Computed values

additional O atom in a-Ti₃₇Al₂₇C₃₆, in one cell, at the highest saddle of the easiest endless path, with nearby atoms Al 1.77, Al 1.78, Ti 2.12 Å away, without zero-point energy / PBEsol on rescaled r2SCAN geometries (remark: not checked against measurements; for H in metallic glasses such barriers are mostly above the measured ones; a learned potential made the glass) / per-atom permeation barrier with respect to gaseous triplet O₂ -2.87 eV / activation energy for diffusion Qd 1.26 eV
additional N atom in a-Ti₄₂Si₈N₅₀, in one cell, at the highest saddle of the easiest endless path, with nearby atoms N 1.39, Ti 2.02, Ti 2.02, Ti 2.13, Ti 2.17 Å away, without zero-point energy / PBEsol on rescaled r2SCAN geometries (remark: not checked against measurements; exchange with the host's own atoms wasn't searched, and may be easier; for H in metallic glasses such barriers are mostly above the measured ones; a learned potential made the glass) / permeation activation energy (per atom, referenced to gas-phase N₂) 1.09 eV
additional H atom in a-Cu₅₀Zr₅₀, zero-point energy omitted, average of the model structures / PBEsol on rescaled r2SCAN geometries (remark: the same calculation in r2SCAN missed its lab check on diffusion barriers; for H in metallic glasses such barriers are mostly above the measured ones; a learned potential made the glass) / permeation activation energy (per atom, referenced to gas-phase H₂) -0.42 eV / activation energy for diffusion Qd 0.56 eV
additional F atom in a-TiSi, in one cell, at the highest saddle of the easiest endless path, with nearby atoms Ti 2.10, Ti 2.12, Ti 2.19, Si 2.28 Å away, without zero-point energy / r2SCAN (remark: not checked against measurements; for H in metallic glasses such barriers are mostly above the measured ones; a learned potential made the glass) / permeation activation energy (per atom, referenced to gas-phase F₂) -1.21 eV
additional H atom in a-Ru₅₀Ta₅₀, in one cell, at the highest saddle of the easiest endless path, with nearby atoms Ru 1.74, Ta 1.88, Ta 1.90 Å away, without zero-point energy / r2SCAN (remark: this method missed its lab check on diffusion barriers; for H in metallic glasses such barriers are mostly above the measured ones; a learned potential made the glass) / permeation activation energy (per atom, referenced to gas-phase H₂) 0.14 eV / activation energy for diffusion Qd 0.60 eV
additional H atom in a-TiSi, in one cell, at the highest saddle of the easiest endless path, with nearby atoms Si 1.71, Ti 1.73, Ti 1.74 Å away, without zero-point energy / RPBE on rescaled r2SCAN geometries (remark: not checked against measurements; for H in metallic glasses such barriers are mostly above the measured ones; a learned potential made the glass) / permeation activation energy (per atom, referenced to gas-phase H₂) 0.74 eV / activation energy for diffusion Qd 1.06 eV
an extra C atom in amorphous W2N, in one cell, at the highest saddle of the easiest endless path, with nearby atoms W 1.92, W 1.99, W 2.01 Å away, without zero-point energy / PBEsol on rescaled r2SCAN geometries (remark: not checked against measurements; for H in metallic glasses such barriers are mostly above the measured ones; a learned potential made the glass) / activation energy of permeation (per atom, from diamond) 1.87 eV
additional H atom in a-Ta₂N, in one cell, at the highest saddle of the easiest endless path, with nearby atoms Ta 2.04, Ta 2.05, N 2.09, N 2.14, Ta 2.22, Ta 2.27, Ta 2.46 Å away, without zero-point energy / r2SCAN (remark: not checked against measurements; for H in metallic glasses such barriers are mostly above the measured ones; a learned potential made the glass) / permeation activation energy (per atom, referenced to gas-phase H₂) 0.37 eV / activation energy for diffusion Qd 0.86 eV